Calculated properties

hydroxylated monoclinic HfO2(-111), with 2.3 terminal OH and 2.3 bridging OH per nm², reaction Fe(CO)5 → Fe(CO)4* + CO (neutral ligand's displacement), 1.31 nm² cell by rev-vdW-DF2//r2SCAN+rVV10 (remark: not checked against measurements) → activation barrier relative to the adsorbed state 1.30 eV, transition-state energy relative to the separated reactants 0.67 eV, reverse barrier from the adsorbed products 0.42 eV, overall reaction barrier, maximum energy rise from any state to a subsequent state, including product desorption 1.40 eV
amorphous Ga-Zn mixed oxide with a molar Ga-to-Zn ratio of 5:1, O atom (bonded to 3 Ga at 1.84 to 1.95 Å), non-defective cell, melt-quench realization 3 by r2SCAN with semicore states (remark: such values missed their lab check; a learned potential made the glass) → ¹⁷O quadrupole coupling C_Q (eQV_zz/h) 6.15 MHz
hexagonal SiC (P63mc, hexagonal), beryllium replacing silicon at the carbon-core 90° Shockley partial basal dislocation, 4H polytype, Burgers vector 1/3⟨1-100⟩, line along ⟨11-20⟩, glide plane (0001), core structure: glide set, with the double-period reconstruction, one defect per 12.3 Å of line by r²SCAN (remark: this method missed its lab check in Si) → binding energy to the dislocation (positive = attractive) for a mid-gap Fermi level, charge state -1 at the core and -2 in the bulk 0.51 eV, binding energy to the dislocation in charge state 0 (positive = attractive) 1.67 eV, binding energy to the dislocation in charge state -1 (positive = attractive) 1.01 eV, binding energy to the dislocation in charge state -2 (positive = attractive) 0.17 eV
elementary step Hf(NH)Br2* + H* → Hf(NH)Br* + HBr* on Hf/N-terminated HfN(100) by harmonic transition-state theory on optB88-vdW//rev-vdW-DF2 (remark: the same calculation in rev-vdW-DF2 missed its lab check on barriers; freeing the products takes more than this barrier; the path's real top is probably higher; only an estimate, as no saddle converged; a reactant or product has no intact minimum) → lg(k_f/s⁻¹) at 200 °C, site-normalised, unit coverages -15.7, lg(k_f/s⁻¹) at 300 °C, site-normalised, unit coverages -10.5, lg(k_f/s⁻¹) at 400 °C, site-normalised, unit coverages -6.8
the gas-phase oxidative addition Rh(C2H4)2(acac) + PH3 → RhH(C2H4)2(acac)(PH2), acac: acetylacetonate by transition-state theory with Eckart tunneling on r2SCAN-D4//ωB97X-D3(BJ) (remark: the same calculation in ωB97M-V missed its lab check on rates; may be far slower at low pressure) → log₁₀ of the second-order rate constant (cm³ molecule⁻¹ s⁻¹) in the infinite-pressure limit at 100 °C -19.2, log₁₀ of the second-order rate constant (cm³ molecule⁻¹ s⁻¹) in the infinite-pressure limit at 200 °C -18.0, log₁₀ of the second-order rate constant (cm³ molecule⁻¹ s⁻¹) in the infinite-pressure limit at 300 °C -17.2, log₁₀ of the second-order rate constant (cm³ molecule⁻¹ s⁻¹) in the infinite-pressure limit at 400 °C -16.6
Ge dangling bond bonded to two Si atoms and one Ge atom near the interface between SiO2 and fully relaxed Si0.5Ge0.5(001), 0.5 Å into the Si0.5Ge0.5 from interface 2, total charge 0, reaction: Ge-H → bare Ge + H in a nearby bond by RPBE + transition-state theory with a kT/h prefactor (remark: one path at one site in one model; more than one step, with one saddle converged; the same calculation in HSE06 missed its lab check) → lg(k_f/s⁻¹), ZPE-corrected, at 125 °C -10.8, lg(k_f/s⁻¹), ZPE-corrected, at 400 °C -0.9
amorphous oxide with a metal composition of In:Ga:Zn = 4:2:3, O atom (bonded to 2 In, 1 Ga and 1 Zn; 3.85 Å from the defect) at an O vacancy holding one H (charge -1; as H on metal; the missing O was bonded to 2 In and 1 Ga; nearest metals In at 1.8 Å, In at 1.8 Å, Ga at 2.1 Å, In at 3.1 Å and Ga at 3.2 Å) by r²SCAN (remark: such values missed their lab check; a learned potential made the glass; it may ionize in a larger cell; metals trap two of the electrons, and in HSE06 such forms are almost never as stable as charge +1) → ¹⁷O quadrupole coupling C_Q (eQV_zz/h) 2.43 MHz, η_Q 0.20
Si dangling bond backed by three C near the nitrided SiO2/4H-SiC interface on the polar faces, 0.7 Å into the 4H-SiC from interface 1, the Si face, (0001), of 4H-SiC against nitrided SiO2, total charge -1, reaction: Si-H + H in a bond of the channel → bare Si + H2 by r²SCAN (remark: one path at one site in one model; only one step of a longer route, starting from an intermediate; the same calculation in HSE06 missed its lab check) → forward barrier height 1.49 eV, reverse barrier 0.78 eV, ΔE = E_final − E_initial 0.71 eV
AlH(CH3)2 adsorbate on the Al/Ir-terminated IrAl(110) slab with a pre-existing Ir adlayer of 15.6 atoms nm⁻², periodic surface cell of 1.02 square nanometres by rev-vdW-DF2 (remark: a bond is so stretched that an adsorbate may be little more than its pieces; a pose with a barely broken bond is lower; an adsorbed state may be short-lived; it may split as it lands) → shortest adsorbate-to-substrate Al–Ir bond distance 2.44 Å, shortest adsorbate-to-substrate C–Ir bond distance 2.12 Å, shortest adsorbate-to-substrate H–Ir bond distance 1.65 Å, intra-adsorbate Al–C bond length 1.95 Å, intra-adsorbate Al–H bond length 1.89 Å
normal spinel MgAl2O4, ruthenium at the magnesium position (Ru_Mg) by HSE06 → lowest stable net charge -1 e
gaseous AuS, name: gold monosulfide by binary-encounter-Bethe (BEB) theory on G0W0 levels//ωB97X-D3(BJ) (remark: not checked against measurements) → peak electron-impact TICS 10.7 Å², electron energy at the ionization cross section maximum 66 eV
MoC (P-6m2), Ag migration by the vacancy mechanism, on Mo's site, paired with a vacancy of Mo by r²SCAN (remark: this method missed its lab check) → activation energy of diffusion at a fixed vacancy concentration 2.43 eV